DFT results

At the rev-vdW-DF2 level, the band of the O-H stretch of OH bonded to Si (3 modes per cell) at the reacting site after the step O-H* + SiMe3(NMe2) → O-SiMe3* + HNMe2 on Si(111) with each topmost Si atom capped by a single OH group (1.2 nm² surface cell) (remark: an idealized termination; the product may have lower forms) shows a harmonic wavenumber (intensity-weighted mean) of 3619 cm-1.

According to r2SCAN+rVV10, a surface Co atom (bonded to 9 Co, and to Cl of the adsorbate; 0.1 Å above the adsorbate-free surface's top heavy atom; one of 6 alike) beside intact adsorbed TiCl4 on bare Co(0001) (coverage 1.19 per nm²) has a shortest bond length Co-Co of 2.41 Å, a longest bond length Co-Co of 2.48 Å and a bond length Co-Cl (to the adsorbate) of 2.43 Å.

At the PBEsol on HSE06 geometries level, a defect pair of vanadium replacing Si and a H interstitial in 4H-silicon carbide (4H polytype, charge -1, spin 1/2, on the hexagonal site of Si, about Cs symmetry, nucleus: Si with 4 C at 1.84 to 1.89 Å, 3.13 Å from the atom with the most spin, mean of 2 alike) (remark: a mean over unlike nuclei or directions; the isotropic part lacks core polarization) shows an isotropic ²⁹Si hyperfine coupling a of -22.3 MHz and an axial ²⁹Si hyperfine coupling b (A∥ = a + 2b) of -1.28 MHz.

At the r2SCAN+rVV10 on rev-vdW-DF2 geometries level, an ordered monolayer of the phosphonic acid C11H26NO3P (R-PO(OH)2 → RPO3H* + ½ H2, R = 11-aminoundecyl) on bare RuAl(110) (3.99 molecules per nm², 1 per cell) (remark: not checked against measurements; r2SCAN+rVV10's magnetism here may be an artefact) shows a reaction energy per molecule (from the uncoated surface and the gas, negative if favourable) of -2.93 eV and a work function of the uncoated surface of 4.80 eV.

At the transition-state theory with Eckart tunneling on PBE0-D3(BJ)//ωB97X-D3(BJ) level, the gas-phase reaction MoO2(acac)2 + SiH(NH2)3 → MoH(O)(OSi(NH2)3)(acac)2 (second reactant: a molecular model of a hydride on nitride; surface modeled: silicon nitride; acac: acetylacetonate) (remark: not checked against measurements) shows a log10 of the rate constant in cm³ molecule⁻¹ s⁻¹ (100 °C, high-pressure limit) of -27.9, a log10 of the rate constant in cm³ molecule⁻¹ s⁻¹ (200 °C, high-pressure limit) of -25.6, a log10 of the rate constant in cm³ molecule⁻¹ s⁻¹ (300 °C, high-pressure limit) of -24.0 and a log10 of the rate constant in cm³ molecule⁻¹ s⁻¹ (400 °C, high-pressure limit) of -22.9.

At the HISS level, a Li substitutional in cubic diamond (carbon) (μ_tot(q = -1) = 2 μB, μ_tot(q = -2) = 1 μB) (remark: such values missed their lab check) shows an emission width at 0 K (electron capture at charge -1) of 0.31 eV and an emission width at 0 K (hole capture at charge -2) of 0.29 eV.

At the r2SCAN on HSE06 geometries level, Sc on Al's site next to Si on Al's site in wurtzite AlN (P63mc) (charge 0, spin 1/2, about C1 symmetry, nucleus: Al with 4 N at 1.87 to 1.90 Å, 5.32 Å from the atom with the most spin) (remark: the isotropic part lacks core polarization) shows an isotropic ²⁷Al hyperfine coupling a of 36.6 MHz and an axial ²⁷Al hyperfine coupling b (A∥ = a + 2b) of 1.25 MHz.

According to HSE06, an Ar interstitial in Al7BN8 (Cm, monoclinic) (chemically ordered alloy) (remark: the carriers may be the host's own; a lower state may be missing; a charge may not be stable; the host's gap may be too narrow; this method missed its lab check) has a transition level above valence band (0/-1) of 3.83 eV, a transition level below conduction band (0/-1) of 1.22 eV, a transition level above valence band (-1/-2) of 3.98 eV and a transition level below conduction band (-1/-2) of 1.06 eV.

According to r²SCAN, a Zn atom (neighbours O at 1.94, 1.96 and 2.00 Å; H at 1.62 Å; nearest metal Zn at 3.11 Å; 1.62 Å from the defect) at interstitial H (charge -1; as H on metal; nearest metals Zn at 1.6 Å, Zn at 1.9 Å, In at 2.2 Å, Zn at 3.0 Å and Zn at 3.1 Å) in a-In-Zn-O (cation ratio In:Zn = 1:3) (remark: such values missed their lab check; a learned potential made the glass; usually not the lowest form at this charge) has a quadrupole coupling C_Q of ⁶⁷Zn of -7.0 MHz and a field-gradient asymmetry η of 0.87.

According to r2SCAN+rVV10, the etch step *Ga + *OH + HF(g) + HF(g) → *Ga-F + HF(g) + H2O(g) (HF turning OH into H2O, with a second HF as the proton's relay) on hydroxylated β-Ga2O3(010) (5.8 nm⁻² terminal OH, 5.8 nm⁻² bridging OH) (cell area 1.37 nm²) (remark: the saddle covers only a later part of the step; so low a frequency is only rough) has a lower bound on the transition state's imaginary frequency of 37 cm-1.

At the rev-vdW-DF2 level, SiH2CH3 adsorbed on Si-terminated Mo3Si(110) precovered with 3.7 PF3 per nm² (1.35 nm² cell) (remark: the layer rearranges into a higher form than its reference, and a lower one may exist) shows a shortest bond from adsorbate Si to surface Si of 2.35 Å, a shortest bond from adsorbate Si to surface Mo of 2.52 Å, a shortest bond from adsorbate H to surface Mo of 1.78 Å, a C-H bond length within the adsorbate of 1.10 Å, a C-Si bond length within the adsorbate of 1.86 Å and a longest Si-H bond length within the adsorbate of 1.76 Å.

At the LAK on r2SCAN geometries level, an In atom (bonded to 5 O; 2.22 Å from the defect) at an O vacancy (charge +2; the missing O was bonded to 2 In and 1 Zn; nearest metals Zn at 1.9 Å, In at 2.2 Å, In at 2.3 Å, In at 3.2 Å and In at 3.5 Å) in amorphous indium gallium zinc oxide with an atomic ratio of In:Ga:Zn = 10:1:1 (remark: such values missed their lab check, which had only other elements; a learned potential made the glass) shows a quadrupole coupling C_Q of ¹¹⁵In of 187 MHz.

According to r2SCAN+rVV10//rev-vdW-DF2, the reaction Mo((CH3)3CN)2(N(CH3)2)2* → Mo((CH3)3CN)(N(CH3)2)2* + (CH3)3CN* on Mo(110) precovered with 14.3 Zn per nm² (supercell area of 1.75 nm²) (remark: the same calculation in rev-vdW-DF2 missed its lab check on clean surfaces' barriers; it binds differently on the clean surface) has an energy of the transition state less that on the clean surface, both relative to the gas of 4.84 eV.

At the r2SCAN+rVV10 level, Bi replacing P in ordered InAs0.25P0.75 (P-43m, cubic) (chemically ordered alloy) shows a Bader charge of the Bi atom (defect charge 0) of -0.53 e.

According to r2SCAN + Landauer transport, Mg at the Σ7(321)[-111] symmetric tilt GB in fcc Cu (solute in place of Cu, solute density per area 1.05 nm⁻²) (remark: this method missed its lab check on pure metals' clean boundaries; may not be converged) has a specific resistance added to the clean boundary's of -0.016 fΩ m², a specific resistance of 0.141 fΩ m², a mean electron reflection probability of 13.9 % and a Landauer conductance per area of 0.9854 ×10¹⁵ S/m².

According to r²SCAN, an O atom (bonded to 2 In and 1 Ga; 3.78 Å from the defect) at an O vacancy (charge 0; the missing O was bonded to 2 In and 1 Ga; nearest metals In at 1.7 Å, Ga at 1.9 Å, In at 2.4 Å, In at 3.4 Å and In at 3.4 Å) in a-In-Ga-O (cation ratio In:Ga = 2:1) (remark: not checked against measurements; a learned potential made the glass; it may ionize in a larger cell; with the core hole its sign may differ) has an initial-state O 1s binding-energy shift (relative to its element's mean in the defect-free film) of -0.26 eV and an initial-state O 1s binding-energy shift (relative to the same atom without the defect) of -0.31 eV.

At the PBE0-D3(BJ)/SMD//B3LYP-D4 level, the aqueous oxidation of the Si-As bond of SiH2(OH)-AsH2 (a cluster model of arsenic-doped silicon) by peracetic acid (3 further explicit waters, etchant at 1 mol/L, an alternative to the lowest path found, multistep oxidation) (remark: this method missed its lab check) shows a Gibbs energy barrier at 25 °C (largest rise from the reactants or any minimum reached first) of 82.7 kJ/mol.

According to HSE06, a defect pair of Ca replacing Al and F replacing O in alpha-alumina (R-3c, rhombohedral) (charge +2, spin 1, about C1 symmetry, nucleus: Ca with 1 F at 2.10 Å and 5 O at 2.14 to 2.28 Å, part of the defect, 4.06 Å from the atom with the most spin) (remark: the isotropic part lacks core polarization) has a principal ⁴³Ca hyperfine value (smallest in size) of -9.04 MHz, a principal ⁴³Ca hyperfine value (middle in size) of -12.4 MHz and a principal ⁴³Ca hyperfine value (largest in size) of -15.6 MHz.

At the HSE06 on r2SCAN geometries level, an H atom (neighbours Zn at 1.78 Å (which has 4 O), In at 1.86 Å (4 O), In at 2.33 Å (5 O); nearest O at 2.43 and 2.45 Å) at an O vacancy with one H 2.9 Å away (charge -1; as H on metal; the missing O was bonded to 1 In and 3 Zn; the metals nearest to the vacant site are Zn at 1.5 Å, Zn at 1.6 Å, Zn at 1.9 Å, In at 2.7 Å and In at 2.9 Å) in a-In-Zn-O (cation ratio In:Zn = 1:2) (remark: such values missed their lab check, which had only other elements; a learned potential made the glass; metals trap two of the electrons, and in HSE06 such forms are almost never as stable as charge +1) shows a quadrupole coupling C_Q of ²H of -0.041 MHz and a field-gradient asymmetry η of 0.53.

At the B3LYP-D4/C-PCM level, the aqueous cleavage of the Sc-O bond of Sc(OH)2(H2O)-OSi(OH)3 (a cluster model of a silicate of Sc) by H2O2 (keeping its O-O bond) (3 further explicit waters, etchant at 1 mol/L, a path on which the metal first binds the new group) (remark: this method missed its lab check; the metal has fewer neighbors than in many solids, so may react far more easily than its film; the metal may hold too few waters; ωB97M-V's barriers on metals are below measured ones; forms with a further bridge, which can be much lower, were left out) shows a Gibbs energy rise at 25 °C (between the two points that set ωB97M-V's barrier) of 46.7 kJ/mol.

According to r2SCAN+rVV10, I replacing Sb in zinc blende gallium antimonide has a distance from the I atom to its nearest neighbour, Ga (charge 0) of 2.74 Å and a displacement of the I atom from the lattice site (charge 0) of 0.98 Å.

At the r2SCAN on HSE06 geometries level, a defect pair of N replacing As and Se replacing As in zinc blende gallium arsenide (F-43m, cubic) (charge 0, spin 1/2, about Cs symmetry, nucleus: Ga with 1 N at 2.04 Å, 2 As at 2.50 Å and 1 Se at 2.70 Å, with the most spin) (remark: this charge is never the stable one; the cell is far too small for this state; the isotropic part lacks core polarization; in a test radical the isotropic part was over 25% off the all-electron value) shows an isotropic ⁶⁹Ga hyperfine coupling a of 1157 MHz and an axial ⁶⁹Ga hyperfine coupling b (A∥ = a + 2b) of 1.21 MHz.

According to r2SCAN+rVV10, the band of the O-H stretch of hydrogen-bonded OH bonded to two Hf (one mode per cell) at the reacting site before the step O-H* + GaEt3 → O-GaEt2* + C2H6 on hydroxylated monoclinic HfO2(-111), with 2.3 terminal OH and 2.3 bridging OH per nm² (1.3 nm² cell) has a mean length of the stretching bonds of 0.997 Å, a Cartesian force constant between the bond's two atoms (along the bond) of 34.0 eV/Å² and a hydrogen-bond length from H to O of 1.73 Å.

According to PBEsol with a finer k-mesh on r2SCAN+rVV10 geometries, a slab of Pca2_1 Hf0.5Zr0.5O2(111) in contact on both sides with the (111) surface of short-circuited platinum electrodes (6 cation planes thick, ordered alloy, fcc Pt strained to fit the film, abrupt single-domain model, polarization counted from cubic fluorite, with La in place of all the outermost cations and 1/2 O removed for each outermost cation at its top interface, at the bottom electrode) (remark: the same calculation in r2SCAN+rVV10 missed its lab check; an electrode reconstructed; includes any change in the interface's bonding) has a change in the electron barrier on polarization switching (pointing away from the electrode minus toward it) of 0.09 eV.

At the PBEsol on r2SCAN geometries level, vacancy-mediated Mg diffusion in rhodium silicide (RhSi) (Pnma, orthorhombic) (Si-substitutional, in a pair with V_Si, axes chosen so that c > a > b, rich limits at Δμ_i = 0 or zero vacancy formation energy, whichever is reached first, without other compounds) (remark: the same calculation in r2SCAN missed its lab check; diffusion in real samples may be far faster) shows an activation energy of diffusion with equilibrium vacancies (Rh-rich) of 2.32 eV and an activation energy of diffusion with equilibrium vacancies (Si-rich) of 4.09 eV.

According to r2SCAN + one-dimensional multiphonon theory with HSE06 coupling, a defect pair of Ge replacing Si and Hf replacing Si in β-silicon nitride (spin magnetic moments of 1 and 0 μB in charge states -1 and -2, respectively, metastable in charge state -1) (remark: it has rearranged away from the named sites; one charge is never the lowest (negative U); one vibration describes it poorly; such values missed their lab check badly, and real capture can be far faster) has a direct multiphonon capture cross-section at 300 K (electron capture at charge -1) of 2.2e-24 cm².

At the rev-vdW-DF2 level, Cu_Ti in Ti5Si3(0001) (Si/Ti-terminated, site depth 0.2 Å) shows a height of Cu above the clean surface's top atoms of -0.44 Å, a displacement of Cu from the lattice site of 0.30 Å, a distance from Cu to the nearest Si of 2.48 Å, a distance from Cu to the nearest Ti of 2.83 Å, a Bader charge of Cu of -0.35 e and a largest displacement of a host atom of 0.08 Å.

According to DD-RSH-CAM, Re replacing Al in ordered Ga0.5Al0.5Sb (P-4m2, tetragonal) (chemically ordered alloy) (remark: spin-orbit coupling matters here, and is left out; less sure for a partly filled d or f shell) has a transition level above valence band (+1/0) of 0.14 eV and a transition level below conduction band (+1/0) of 1.02 eV.

At the LDA level, Al,Y-codoped polar orthorhombic (Pca2_1) HfO2 with Al on 3.12% and Y on 3.12% of the cation sites and compensating vacancies on 1.56% of the O sites (unstressed, disorder represented by a single Hf30AlYO63 quasirandom cell) (remark: not checked against measurements) shows a lattice constant a of 5.185 Å, a lattice constant b of 4.986 Å and a lattice constant c of 5.015 Å.

According to r²SCAN, Sn replacing N in hafnium nitride (HfN) (Fm-3m, cubic) has a Bader charge of Sn of -1.51 e, a magnetic moment of Sn of 0 μB, a relaxation volume of 23.3 Å³, a shortest Sn-Hf distance of 2.52 Å and a shortest Sn-N distance of 3.26 Å.

According to r2SCAN+rVV10, the band of the O-H stretch of weakly hydrogen-bonded OH bonded to Si (one mode per cell) at the reacting site after the step O-H* + O-Ru(EtCp)* → (O)2Ru* + EtCpH (earlier: Ru(EtCp)(dmpd) binds at O-H and loses dmpd as Hdmpd; dmpd = 2,4-dimethylpentadienyl) on SiO2 (amorphous, surface OH: 4.1 nm⁻²) (1.5 nm² surface cell) (remark: such values missed their lab check in r2SCAN+rVV10; one small patch, and a learned potential made the glass; the product may have lower forms) has a harmonic wavenumber of 3794 cm-1 and a harmonic wavenumber with D in place of H of 2762 cm-1.

At the optB88-vdW//rev-vdW-DF2 level, the reaction cyclo[CH2CH2CH2CH2CH2CH2CH2CH]* → cyclo[CH2CH2CH2CH2CH2CH2CHCH]* + H* on Ir(100) (remark: not checked against measurements) shows a reaction energy (each species adsorbed separately) of -0.68 eV.